Q: What does GGA-PBE give for a freestanding sheet of ordered Al0.75Ga0.25Se0.5S0.5?
A: The mean distance to the nearest neighbour is 2.396 Å, the height between the outermost atoms is 4.821 Å, the lattice constant a is 3.694 Å, the lattice constant b is 6.399 Å, the mean distance from Al to its 4 nearest neighbours is 2.453 Å and the mean distance from Ga to its 4 nearest neighbours is 2.442 Å.

Q: What does GGA-PBE give for Ta4Co8AlAg3 in I4/mmm?
A: The volume is 14 Å³ per atom.